Simulation summary

At the rev-vdW-DF2 level, Rb2BaThS4 (space group P2/m) (remark: doubtful: it includes the strain energy of another functional's geometry) shows a formation enthalpy of -1.9 eV/atom.
At the SCAN level, Fr4ZnP2 (space group R-3m) (remark: doubtful: it includes the strain energy of another functional's geometry) shows a formation enthalpy of -0.4 eV/atom.
At the r²SCAN level, MnGa2S2Se2 (space group P1) shows a formation enthalpy of -0.9 eV/atom.
According to PET-OMAD-S (machine-learned potential), Be3RuTi4 (space group Im-3m) has a formation enthalpy of -0.2 eV/atom.
At the GGA-PBEsol level, TaRh2Zn (space group Pmmm) shows a formation enthalpy of -0.5 eV/atom.
According to r²SCAN, Ga4NP2Sb (space group Pmm2) has a formation enthalpy of -0.2 eV/atom.
According to r²SCAN+rVV10, Zn2SnPbSb4 (space group I-4) has a formation enthalpy of 0.0 eV/atom.
At the OFR2 level, WMoPt2 (space group P4/mmm) shows a formation enthalpy of -0.2 eV/atom.
According to r²SCAN, ScAl2Si2 (space group P-3m1) has a formation enthalpy of -0.3 eV/atom.
According to r²SCAN, CaP (space group P-6m2) has a formation enthalpy of -1.2 eV/atom.
At the optB88-vdW level, V2Ir3Ga (space group P4/mmm) (remark: doubtful: it includes the strain energy of another functional's geometry) shows a formation enthalpy of -0.4 eV/atom.
At the MACE-MPA-0 (machine-learned potential) level, Ir3RhP4S4 (space group R3) shows a formation enthalpy of -0.7 eV/atom.
According to vdW-DF3-opt2, ZrTiSn (space group P4/nmm) (remark: doubtful: it includes the strain energy of another functional's geometry) has a formation enthalpy of -0.5 eV/atom.
At the r²SCAN level, InAlNSb (space group R3m) shows a formation enthalpy of 0.0 eV/atom.
According to SOGGA, Mg5TiAl2 (space group C222) has a formation enthalpy of 0.1 eV/atom.
At the PET-OMAD-S (machine-learned potential) level, Ga2AlPTe3 (space group Cm) shows a formation enthalpy of -0.3 eV/atom.
At the r²SCAN+rVV10 level, TiTaAgC (space group R3m) shows a formation enthalpy of -0.5 eV/atom.
According to r²SCAN, InBPAs (space group Pmm2) has a formation enthalpy of 0.0 eV/atom.
At the r²SCAN level, NiAgIn4 (space group P4/mmm) shows a formation enthalpy of -0.1 eV/atom.
At the LDA level, Ga5N2AsSb2 (space group Cm) (remark: doubtful: it includes the strain energy of another functional's geometry) shows a formation enthalpy of -0.2 eV/atom.
According to LAK, ZrAgIn2 (space group P4/mmm) (remark: doubtful: it includes the strain energy of another functional's geometry) has a formation enthalpy of -0.2 eV/atom.
According to LDA, CdZnSn2Sb4 (space group I-4) has a formation enthalpy of 0.0 eV/atom.
According to r²SCAN, WAu3 (space group Pmmm) has a formation enthalpy of 0.4 eV/atom.
According to GGA-PBEsol, Ba3SrGe2S8 (space group Pm) has a formation enthalpy of -1.5 eV/atom.
At the LDA level, CaNiCu4 (space group P-6m2) (remark: doubtful: it includes the strain energy of another functional's geometry) shows a formation enthalpy of -0.1 eV/atom.
According to r²SCAN, InB3As2SbP (space group Pm) has a formation enthalpy of 0.2 eV/atom.
According to vdW-DF3-opt1, HfSeH2 (space group R3m) has a formation enthalpy of -0.9 eV/atom.
According to HSE, BaAg2SiS4 (space group I-42m) has a formation enthalpy of -1.0 eV/atom.
According to SOGGA, LaCuZnAl2 (space group I-4m2) has a formation enthalpy of -0.3 eV/atom.
At the LAK level, VSiC2 (space group Pmn21) (remark: doubtful: it includes the strain energy of another functional's geometry) shows a formation enthalpy of 0.0 eV/atom.
According to r²SCAN, PbZn3SSe3 (space group Pmm2) has a formation enthalpy of -0.7 eV/atom.
At the GGA-PBEsol level, Au2Al (space group P63/mmc) shows a formation enthalpy of -0.2 eV/atom. In experiments on Au2Al (phase not stated), the formation enthalpy is -25 kcal/mol (298 K).